Crystal	Symmetry	System	Theory	Remark	Result
second intermediate in the aqueous cleavage of the Si-Si bond of SiF3-Si(OH)3 (a cluster model of silicon) by HF	-	3 further explicit waters, etchant at 1 mol/L, associative path; at this point: with the bond broken and a new group on the center	ωB97M-V/SMD//B3LYP-D4	-	IAO-derived charge of the silicon center 2.06 e; leaving-silicon IAO charge 0.89 e; Wiberg bond order of the new Si–O bond 0.69
cubic Y2O3	Ia-3	Fe on Y's site, on the Y site with 6 O neighbours at a mean 2.28 Å, net spin 4 μB at charge -1 and 3 μB at charge -2, in a metastable form at charge -1	DFT-HSE06	the host also self-traps holes; such values missed their lab check	PL band width W(0 K) for hole capture by the -2 state 0.52 eV